Simulation summary

[PBEsol] Ru(0001), with a quarter layer of O in hcp hollows (2×2), band of the antisymmetric deformation of CH3 bonded to Al and Ru (the higher in wavenumber of 2 such; one mode per cell) at the reacting site after the step AlMe3 → AlMe2* + Me*, 1.0 nm² cell (remark: such values missed their lab check in r2SCAN+rVV10; the product may have lower forms): harmonic vibrational frequency = 1330 cm⁻¹
[r2SCAN+rVV10] β-Si3N4(0001) surface terminated with 6.0 NH2 and 6.0 NH per nm², band of the antisymmetric N-H stretch of hydrogen-bonded NH2 bonded to Si (one mode per cell) at the reacting site after the step N-H* + Ru(EtCp)(dmpd) → N-Ru(EtCp)* + Hdmpd (dmpd = 2,4-dimethylpentadienyl), 1.5 nm² cell (remark: such values missed their lab check in r2SCAN+rVV10; the product may have lower forms): harmonic vibrational frequency = 3561 cm⁻¹, harmonic frequency with H replaced by D = 2620 cm⁻¹
[rev-vdW-DF2] low-cristobalite SiO2(101) (single-silanol coverage: 4.9 nm⁻²), band of the antisymmetric deformation of CH3 bonded to Si (6 modes per cell) at the reacting site before the step O-SiMe3* + BCl3 → O-BCl2* + SiMe3Cl (earlier: SiMe3(NMe2) binds at O-H and loses NMe2 as HNMe2), 1.6 nm² cell (remark: such values missed their lab check in r2SCAN+rVV10): mean harmonic wavenumber weighted by IR intensity = 1414 cm⁻¹
[r2SCAN+rVV10] Ir(111), with a quarter layer of O in fcc hollows (2×2), band of the bend of OH bonded to two Ir (mixed with the skeletal bend at CH bonded to two C and Ru; the lower in wavenumber of 2 such; one mode per cell) at the reacting site after the step Ru(EtCp)2 → C14H17Ru* + H* (Ru(EtCp)2 dissociates at a C-H bond of an ethyl's CH3), 1.0 nm² cell (remark: such values missed their lab check in r2SCAN+rVV10; the product may have lower forms): harmonic vibrational frequency = 601 cm⁻¹, harmonic frequency with H replaced by D = 459 cm⁻¹
[rev-vdW-DF2] bare Si(100), with buckled dimers (p(2×2)), band of the bend of CH bonded to two C and Hf (mixed with the C-C stretch of CH bonded to two C and Hf; antisymmetric deformation of CH3 bonded to N; the highest in wavenumber of 6 such; 2 modes per cell) at the reacting site after the step HfCp(NMe2)3 → Hf(C5H5)(NMe2)2* + NMe2*, 1.2 nm² cell (remark: the product may have lower forms): mean harmonic wavenumber weighted by IR intensity = 1429 cm⁻¹